Task: estimate the HSE06 result for cubic ordered CdTe$_{0.875}$S$_{0.125}$ [F-43m].
Answer: volume 33.9 Å³ per atom

Task: estimate the HSE06 result for tetragonal barium tungsten oxide.
Answer: volume 17.0 Å³ per atom

Q: What does r²SCAN give for orthorhombic B6 Er1 Mn2 [Immm]?
A: The volume is 9.0 Å³ per atom.

Task: estimate the r²SCAN result for Pt5GaP [P4/mmm].
Answer: volume 15.1 Å³ per atom